[r2SCAN with HSE06 band edges] silver tantalum sulfide (AgTaS3) (Cmcm), Cl on the S site, 4c position, (x, y, z) = (0, 0.9, 0.25), growth chemical potentials minimizing the defect's E_form: formation energy with the Fermi level at midgap = 1.02 eV